Computed values

## InN
r2SCAN results
per cent change in a-axis length for a unit-cell volume change of 1 per cent: 0.32
% change in c per 1% change in cell volume: 0.35

## CuCeGe [No. 194]
r2SCAN results
per cent change in a-axis length for a unit-cell volume change of 1 per cent: 0.27
% change in c per 1% change in cell volume: 0.46

## NiCu2O4 [No. 88]
r²SCAN+U results
per cent change in a-axis length for a unit-cell volume change of 1 per cent: 0.34
% change in c per 1% change in cell volume: 0.32

## CuAs2O4 [No. 135]
r2SCAN results
per cent change in a-axis length for a unit-cell volume change of 1 per cent: 0.46
% change in c per 1% change in cell volume: 0.08

## Zn2SiO4 [I-42d]
r2SCAN results
per cent change in a-axis length for a unit-cell volume change of 1 per cent: 0.34
% change in c per 1% change in cell volume: 0.31

## CoMn2Sb [No. 44]
r2SCAN results
per cent change in a-axis length for a unit-cell volume change of 1 per cent: 0.01
axial strain εb (%) at a volume strain of 1%: 0.25
% change in c per 1% change in cell volume: 0.75

## As2Se3 [No. 166]
r²SCAN+rVV10 results
per cent change in a-axis length for a unit-cell volume change of 1 per cent: 0.13
% change in c per 1% change in cell volume: 0.74

## In2Ba3O6 [No. 139]
r2SCAN results
per cent change in a-axis length for a unit-cell volume change of 1 per cent: 0.30
% change in c per 1% change in cell volume: 0.41

## norsethite BaMgC2O6 [No. 167]
r2SCAN results
per cent change in a-axis length for a unit-cell volume change of 1 per cent: 0.12
% change in c per 1% change in cell volume: 0.76

## ZrPbO4 [No. 88]
r2SCAN results
per cent change in a-axis length for a unit-cell volume change of 1 per cent: 0.26
% change in c per 1% change in cell volume: 0.48

## MgB9N [No. 166]
r2SCAN results
per cent change in a-axis length for a unit-cell volume change of 1 per cent: 0.30
% change in c per 1% change in cell volume: 0.40

## Y2B3C2 [No. 65]
r2SCAN results
per cent change in a-axis length for a unit-cell volume change of 1 per cent: 0.39
axial strain εb (%) at a volume strain of 1%: 0.24
% change in c per 1% change in cell volume: 0.37

## Rh2O3(II)
r2SCAN results
per cent change in a-axis length for a unit-cell volume change of 1 per cent: 0.39
axial strain εb (%) at a volume strain of 1%: 0.31
% change in c per 1% change in cell volume: 0.30

## Zn3MgO4 [No. 8]
r2SCAN results
per cent change in a-axis length for a unit-cell volume change of 1 per cent: 0.36
axial strain εb (%) at a volume strain of 1%: 0.31
% change in c per 1% change in cell volume: 0.32

## Ge3SiO8 [P3221]
r2SCAN results
per cent change in a-axis length for a unit-cell volume change of 1 per cent: 0.41
% change in c per 1% change in cell volume: 0.19

## InGaN2 [Pmc21]
r2SCAN results
per cent change in a-axis length for a unit-cell volume change of 1 per cent: 0.37
axial strain εb (%) at a volume strain of 1%: 0.32
% change in c per 1% change in cell volume: 0.32

## BiOS [No. 139]
r²SCAN+rVV10 results
per cent change in a-axis length for a unit-cell volume change of 1 per cent: 0.25
% change in c per 1% change in cell volume: 0.49

## Al9Pt3Ca2 [No. 63]
r2SCAN results
per cent change in a-axis length for a unit-cell volume change of 1 per cent: 0.29
axial strain εb (%) at a volume strain of 1%: 0.29
% change in c per 1% change in cell volume: 0.43

## Bi2TeS2 [No. 160]
r²SCAN+rVV10 results
per cent change in a-axis length for a unit-cell volume change of 1 per cent: 0.15
% change in c per 1% change in cell volume: 0.69

## MgCa2AsP [No. 36]
r2SCAN results
per cent change in a-axis length for a unit-cell volume change of 1 per cent: 0.23
axial strain εb (%) at a volume strain of 1%: 0.32
% change in c per 1% change in cell volume: 0.45

## PtYGe [No. 62]
r2SCAN results
per cent change in a-axis length for a unit-cell volume change of 1 per cent: 0.47
axial strain εb (%) at a volume strain of 1%: 0.27
% change in c per 1% change in cell volume: 0.27

## Bi2W2O9 [Pbcn]
r2SCAN results
per cent change in a-axis length for a unit-cell volume change of 1 per cent: 0.28
axial strain εb (%) at a volume strain of 1%: 0.29
% change in c per 1% change in cell volume: 0.43

## natrotantite (Ta4Na2O11)
r2SCAN results
per cent change in a-axis length for a unit-cell volume change of 1 per cent: 0.34
% change in c per 1% change in cell volume: 0.32

## FeScGe [No. 189]
r2SCAN results
per cent change in a-axis length for a unit-cell volume change of 1 per cent: 0.35
% change in c per 1% change in cell volume: 0.29